Computed values

W2C [P-31m], Cr on W's site by PBEsol on r²SCAN geometries => magnetic moment of Cr 1.05 μB
bare cubic TaN(100), distorted, surface Ta atom (bonded to 5 N, and to C of the adsorbate; 0.6 Å below the adsorbate-free surface's top heavy atom; one of 2 alike) beside intact adsorbed thiophene, coverage 0.65 per nm² by r²SCAN ΔSCF on r²SCAN+rVV10 geometries (remark: its lab check passed, but had no case like this; the thin slab distorts; the surface is metastable, as it has a lower form; the slab is probably too thin, so it may be 0.4 eV off; its calibration, in a metal, may not carry over) => core-level Ta 4f7/2 binding energy (from the Fermi level, calibrated to one measured line) 23.88 eV
amorphous Si46N32C26H28 (SiCN:H, [H] = 21 at.%), reaction Si-H + H2 → Si-H + H2 of one molecule with one Si-H bond, at the bond with the most stable TS found by r²SCAN+rVV10 (remark: barely checked against measurements; the glass is a bond-switching model; this glass's gap and easiest reactions may be those of defects; probably about 0.2 eV too low, to judge by coupled cluster on molecules) => activation barrier (from the molecule's lowest state beside the bond) 2.30 eV
substitutional carbon defect (C_Si) near the SiO2-on-SiC interface (4H polytype, (11-20) plane), in 4H-SiC, 2.3 Å from interface 1, site coordinated by 4 C by HSE06 (remark: one site in one model; one charge is only metastable; this method missed its lab check; includes rebonding) => vertical level above valence band of 4H-SiC (charge +1 to 0) 1.35 eV, relaxation energy after the vertical transition (charge +1 to 0) 1.69 eV, mass-weighted displacement ΔQ between the charge states (+1/0) 3.0 amu^½ Å
anatase (titanium(IV) oxide), titanium-site nickel, charge +2, spin 1, about C2 symmetry, nucleus: Ni with 6 O at 1.84 to 1.86 Å, part of the defect, 1.84 Å from the atom with the most spin by r²SCAN on HSE06 geometries (remark: transition-metal guests' couplings missed their lab check; a lower, rearranged state exists) => isotropic ⁶¹Ni hyperfine coupling a 19.6 MHz, axial ⁶¹Ni hyperfine coupling b (A∥ = a + 2b) 6.48 MHz
the reaction CH3CH2I* → CH2CH2I* + H* on Rh(111) precovered with 2.5 Me-amd per nm², 1.57 nm² cell, Me-amd: N,N'-dimethylacetamidinate by harmonic transition-state theory on RPBE//rev-vdW-DF2 (remark: may be too fast, as any rise to the separated fragments isn't counted; a reactant or product has no intact minimum; the reactant is unbound in this method, so this means little) => log10 of the forward rate constant in s⁻¹ (200 °C) 3.0, log10 of the forward rate constant in s⁻¹ (300 °C) 4.7, log10 of the forward rate constant in s⁻¹ (400 °C) 5.9
reaction SiH3CH3* → CH3* + SiH3* on Si-terminated tetragonal MoSi2(112) precovered with 4.0 PF3 per nm², slab area 1.24 × 10⁻¹⁴ cm² per cell by r²SCAN+rVV10//rev-vdW-DF2 (remark: the same calculation in rev-vdW-DF2 missed its lab check on clean surfaces' barriers; the layer has a lower arrangement that the search missed; counts from the reactant's rearranged layer; the top may be too high, as its layer is in a higher form than the reactant's; the search may have missed a lower arrangement of the layer; the clean surface was searched harder than the layer; only an estimate, as no saddle converged; it binds differently on the clean surface) => energy of the transition state less that on the clean surface, both relative to the gas 0.88 eV
transition state for P diffusion into Al-terminated RuAl(100), P coverage 1.4 nm⁻², path between the lowest-energy surface site and the lowest-energy site at 2.15–4.3 Å depth by rev-vdW-DF2 (remark: the saddle leads to a state with a displaced host atom) => largest displacement of a host atom 1.01 Å, strain energy of the host lattice 4.03 eV
hydroxyl-terminated α-Al2O3(0001) at a bridging OH coverage of 15.3 nm⁻², C atom (in a molecule with no bond to the surface; bonded to 2 H, O and C) of intact adsorbed SiMe3(OEt), at a coverage of 0.73/nm² by HSE06 ΔSCF on r²SCAN+rVV10 geometries (remark: its lab check passed, but had no case like this) => core-level C 1s binding energy (from the vacuum level of the adsorbate-free surface, calibrated to one measured line) 291.29 eV
Ag(111) slab, initially bare, with O surface coverage of 3.5 atoms per square nanometre, reaction O(g) → O(surface), periodic surface cell, 0.86 nm² in area by RPBE//r²SCAN+rVV10 (remark: r2SCAN+rVV10 missed its lab check) => mean reaction energy (from zero up to this coverage) -2.92 eV
reaction AlH3(N(CH3)3)* → AlH3* + N(CH3)3* on Al/Ni-terminated NiAl(110) precovered with 3.7 (Cp) per nm², slab area 1.64 × 10⁻¹⁴ cm² per cell by r²SCAN+rVV10//rev-vdW-DF2 (remark: the same calculation in rev-vdW-DF2 missed its lab check on clean surfaces' barriers; the layer rearranges into a higher form than its reference, and a lower one may exist; only an estimate, as no saddle converged) => activation barrier from the adsorbed reactant 0.91 eV
gallium aluminum phosphide (GaAl3P4) [P-43m], aluminum-site gold, alloy with ordered site occupancies by HSE06 => emission width at 300 K (electron capture at charge 0) 0.24 eV
Si2Cl6* splitting into 2 SiCl3* on Si-terminated NbSi2(10-12) precovered with 3.9 Si per nm², slab area 1.53 × 10⁻¹⁴ cm² per cell by optB88-vdW//rev-vdW-DF2 (remark: not checked against measurements; the surface itself rearranges; the search may have missed a lower arrangement of the layer) => reaction energy (each species adsorbed separately) -1.54 eV
Rh in place of one Al atom in the top plane of the Al/Co-terminated CoAl(110) surface by rev-vdW-DF2 => height of Rh above the clean surface's top atoms -0.06 Å, displacement of Rh from the lattice site 0.06 Å, distance from Rh to the nearest Co 2.48 Å, distance from Rh to the nearest Al 2.75 Å, Bader charge of Rh -0.64 e, largest displacement of a host atom 0.09 Å
gas-phase ion-pair formation e⁻ + NbCl4(NEtMe) → NbCl4⁻ + NEtMe⁺ (rearranged) + e⁻ by ωB97M-V//ωB97X-D3(BJ) (remark: not checked against measurements) => thermochemical threshold energy at 0 K 4.87 eV
t-Hf0.5Zr0.5O2:Na (P42/nmc) with 6.25% Na on the cation sublattice and 4.69% charge-compensating V_O on the O sublattice, zero external stress, random alloy modelled by one Hf15Zr15Na2O61 SQS by r²SCAN+rVV10 (remark: not checked against measurements; the tetragonal cell is distorted, and is tetragonal only on average) => shortest edge of the pseudocubic cell 5.093 Å, middle edge of the pseudocubic cell 5.096 Å, longest edge of the pseudocubic cell 5.121 Å
antipolar o-ZrO2 (001) film (Pbca, freestanding, 6 cation layers thick), clean film indexed on a 10.1 × 5.3 × 5.1 Å cell, 1 Si_Zr per 53 Å² surface supercell, dopants in the outer cation layer by one-shot HSE06 on r²SCAN+rVV10 orbitals and geometries (remark: not checked against measurements) => solution energy (taking up α-cristobalite and giving off monoclinic ZrO2) -0.264 eV per Si
gas-phase silylation Ir(cod)Cp + SiH4 → Ir(SiH3)(cod) + CpH, cod: 1,5-cyclooctadiene by PBE0-D3(BJ)//ωB97X-D3(BJ) (remark: not checked against measurements) => reaction enthalpy at 298 K 192.0 kJ/mol
baddeleyite-type hafnium(IV) oxide, titanium-sulfur pair (Ti_Hf–S_O), charge -2, spin 1, on the O site with 3 Hf at a mean 2.08 Å, about C1 symmetry, nucleus: Hf with 6 O at 2.02 to 2.29 Å and 1 S at 2.51 Å, 3.46 Å from the atom with the most spin by PBEsol on HSE06 geometries => net spin on the atom (in its Voronoi cell) 0.016 electrons
gaseous SiBr2Cl2 by ωB97X-D3(BJ) => dipole moment 0.11 D
Ta(CH3)3Cl2* dissociation to Ta(CH2)(CH3)2Cl2* + H* on the (110) face of Al-terminated Al3Ta carrying 7.2 CH3 per nm², slab area 1.4 × 10⁻¹⁴ cm² per cell by rev-vdW-DF2 (remark: the layer has a lower arrangement that the search missed; a lower path may have been missed) => C-H distance in the transition state (breaking bond) 1.65 Å, magnitude of the transition state's imaginary frequency (rigid slab) 1330 cm-1, net Bader charge on the adsorbate in the transition state -0.78 e, zero-point correction to the forward barrier -0.19 eV
aqueous-phase reaction of H3PO4, aided by H3O⁺, with the silicon nitride model compound SiH(OH)2-NHSiH3 to break the Si–N bond, associative route in 1 M pre-associated etchant with 3 extra explicit solvent waters by ωB97M-V/C-PCM//B3LYP-D4 (remark: this method missed its lab check; ωB97M-V's Si-N barriers are far below those from measured etch rates) => Gibbs energy barrier at 25 °C (largest rise from the reactants or any minimum reached first) 21.9 kJ/mol, log10 of the Eyring rate per bond in s⁻¹ (25 °C, 1 mol/L of preassociated etchant) 9.0
gaseous IrF5, name: iridium pentafluoride by G0W0@ωB97X-D3(BJ)//ωB97X-D3(BJ) (remark: not checked against measurements) => binding energy of occupied level 19 (counted from the highest, with levels of like energy grouped) 36.3 eV, binding energy of occupied level 20 (counted from the highest, with levels of like energy grouped) 37.0 eV, binding energy of occupied level 21 (counted from the highest, with levels of like energy grouped) 38.0 eV
otherwise clean Ge(001)-2×1, strained by −1.5% in its plane, reaction SiH2Cl* → SiH2* + Cl* (decomposition of an adsorbed fragment; the group's Cl moves to a surface Ge atom that is three or more bonds from its site, and its Si atom bonds to a surface Ge atom that is two bonds from its site) at the two atoms of one dimer (Ge-SiH2Cl and Ge-Cl), 2.48 nm² cell by r²SCAN+rVV10 (remark: a state with two lone dangling bonds may have a lower, spin-polarized form; the reference surface relaxed to a lower form) => length of the new Cl-Ge bond in the product 2.20 Å, length of the new Si-Ge bond in the product 2.45 Å